At the HSE06 level, Cs2LiCuH4 [Fddd] shows a computed Eg (direct) of 3.06 eV and a computed Eg (with SOC) of 3.05 eV.

According to r2SCAN+U, triclinic Ca3O25V10 [P1] has an effective hole mass parallel to a of 47 m_e.

According to r2SCAN, orthorhombic B4MnPr [Pbam] has a Pr 5d partial density of states at the Fermi level per eV per Pr atom of 0.24, a Mn 3d partial density of states at the Fermi level per eV per Mn atom of 0.73 and a B 2p partial density of states at the Fermi level per eV per B atom of 0.12.

At the r2SCAN level, KLiRuF6 [P312] shows a per-atom electron population of the occupied K(3p) states of 6.0, an occupied K 3p band center relative to the valence band maximum of -12.13 eV, a per-atom electron population of the occupied Ru(4d) states of 5.6, an occupied Ru 4d band center relative to the valence band maximum of -4.12 eV, a per-atom electron population of the occupied F(2p) states of 5.6 and an occupied F 2p band center relative to the valence band maximum of -4.82 eV.